DFT results

Mg2 N8 Si5 (Cc) by r²SCAN => per-axis rms displacement of Mg atoms from equilibrium at 0 K 0.056 angstrom, per-axis rms displacement of Si atoms from equilibrium at 0 K 0.039 angstrom, per-axis rms displacement of N atoms from equilibrium at 0 K 0.051 angstrom
B1 Rb1 S3 (P21/c) by r²SCAN => per-axis rms displacement of Rb atoms from equilibrium at 0 K 0.060 angstrom, per-axis rms displacement of B atoms from equilibrium at 0 K 0.061 angstrom, per-axis rms displacement of S atoms from equilibrium at 0 K 0.058 angstrom